DFT results

r2SCAN run on V_O near the a-Al2O3/a-SiO2 interface, 5.2 Å into the amorphous Al2O3 from interface 1 (remark: one site in one model; one charge is only metastable; the glass itself may hold the carrier; the same calculation in HSE06 missed its lab check) finished: defect level (0/-1) above EV of a-Al2O3 = 4.41 eV